DFT results

With rev-vdW-DF2, we obtain for CH₃CHNCH₃ on the Sc/Si-terminated ScSi(010) surface (c < a < b setting) (remark: this method missed its lab check on binding energies; the program warned about an electronic state) a harmonic free energy of adsorption at 10 Pa (200 °C) of -0.30 eV, a harmonic free energy of adsorption at 10 Pa (300 °C) of -0.03 eV and a harmonic free energy of adsorption at 10 Pa (400 °C) of 0.23 eV.

Calculations on BCl3 adsorbed on Rh(111) with rev-vdW-DF2 (remark: this method missed its lab check on binding energies) yield a harmonic free energy of adsorption at 10 Pa (200 °C) of -0.18 eV, a harmonic free energy of adsorption at 10 Pa (300 °C) of 0.06 eV and a harmonic free energy of adsorption at 10 Pa (400 °C) of 0.30 eV.

Calculations on CH₃I/IrSi(011), Si-terminated, axes b < a < c with optB88-vdW//rev-vdW-DF2 (remark: the same calculation in rev-vdW-DF2 missed its lab check on binding energies) yield a harmonic free energy of adsorption at 10 Pa (200 °C) of 0.46 eV, a harmonic free energy of adsorption at 10 Pa (300 °C) of 0.68 eV and a harmonic free energy of adsorption at 10 Pa (400 °C) of 0.90 eV.

Calculations on CH₃CH₂CH₂CH₃ on tetragonal WSi₂(112) with Si termination with rev-vdW-DF2 (remark: this method missed its lab check on binding energies) yield a harmonic free energy of adsorption at 10 Pa (200 °C) of 0.71 eV, a harmonic free energy of adsorption at 10 Pa (300 °C) of 0.94 eV and a harmonic free energy of adsorption at 10 Pa (400 °C) of 1.15 eV.

Calculations on a N₂ surface species on tetragonal MoSi₂(110) with Mo and Si in the outermost layer with optB88-vdW//rev-vdW-DF2 (remark: the same calculation in rev-vdW-DF2 missed its lab check on binding energies) yield a harmonic free energy of adsorption at 10 Pa (200 °C) of 0.10 eV, a harmonic free energy of adsorption at 10 Pa (300 °C) of 0.32 eV and a harmonic free energy of adsorption at 10 Pa (400 °C) of 0.54 eV.

Calculations on CH₂CHCCH on the Co/Si-terminated (110) surface of CoSi₂ with rev-vdW-DF2 (remark: this method missed its lab check on binding energies) yield a harmonic free energy of adsorption at 10 Pa (200 °C) of -1.30 eV, a harmonic free energy of adsorption at 10 Pa (300 °C) of -0.99 eV and a harmonic free energy of adsorption at 10 Pa (400 °C) of -0.69 eV.

With rev-vdW-DF2, we obtain for CO2 adsorbed on Mo(321) (remark: this method missed its lab check on binding energies) a harmonic free energy of adsorption at 10 Pa (200 °C) of -0.91 eV, a harmonic free energy of adsorption at 10 Pa (300 °C) of -0.66 eV and a harmonic free energy of adsorption at 10 Pa (400 °C) of -0.42 eV.

With rev-vdW-DF2, we obtain for SiHBr3 adsorbed on W(110) (remark: this method missed its lab check on binding energies; some starts fell apart, so it may be short-lived) a harmonic free energy of adsorption at 10 Pa (200 °C) of 0.34 eV, a harmonic free energy of adsorption at 10 Pa (300 °C) of 0.59 eV and a harmonic free energy of adsorption at 10 Pa (400 °C) of 0.84 eV.

Calculations on O2 adsorbed on Hf/N-terminated HfN(100) with optB88-vdW//rev-vdW-DF2 (remark: the same calculation in rev-vdW-DF2 missed its lab check on binding energies; the program warned about an electronic state) yield a harmonic free energy of adsorption at 10 Pa (200 °C) of -3.16 eV, a harmonic free energy of adsorption at 10 Pa (300 °C) of -2.91 eV and a harmonic free energy of adsorption at 10 Pa (400 °C) of -2.66 eV.

Calculations on Ti(C₆H₆)₂ adspecies on the Si termination of C54 TiSi₂(111) with r2SCAN+rVV10//rev-vdW-DF2 (remark: the same calculation in rev-vdW-DF2 missed its lab check on binding energies) yield a harmonic free energy of adsorption at 10 Pa (200 °C) of 0.21 eV, a harmonic free energy of adsorption at 10 Pa (300 °C) of 0.48 eV and a harmonic free energy of adsorption at 10 Pa (400 °C) of 0.74 eV.

Calculations on SiH2F2 adsorbed on Ru/Si-terminated CsCl-type RuSi(110) with rev-vdW-DF2 (remark: this method missed its lab check on binding energies; some starts fell apart, so it may be short-lived) yield a harmonic free energy of adsorption at 10 Pa (200 °C) of -0.38 eV, a harmonic free energy of adsorption at 10 Pa (300 °C) of -0.12 eV and a harmonic free energy of adsorption at 10 Pa (400 °C) of 0.13 eV.

Calculations on Al(iPr-amd)(CH3)2 adsorbed on Cu(111) (iPr-amd: N,N'-diisopropylacetamidinate) with optB88-vdW//rev-vdW-DF2 (remark: the same calculation in rev-vdW-DF2 missed its lab check on binding energies) yield a harmonic free energy of adsorption at 10 Pa (200 °C) of 0.25 eV, a harmonic free energy of adsorption at 10 Pa (300 °C) of 0.54 eV and a harmonic free energy of adsorption at 10 Pa (400 °C) of 0.83 eV.